Simulation summary

| compound | case | theory | remark | core-level Ru 3d5/2 binding-energy shift (relative to the substrate's own line) [eV] |
|---|---|---|---|---|
| bare RuAl(110) | surface Ru atom (bonded to 6 Al and 4 Ru, and to F of the adsorbate; 0.1 Å above the adsorbate-free surface's top heavy atom) beside reacted SiMe3F (split into C2H6FSi (on Ru) and CH3 (on Ru)), coverage 1.00 per nm² | PBEsol ΔSCF on r²SCAN+rVV10 geometries | its lab check passed, but had no case like this; other products may be lower | 0.05 |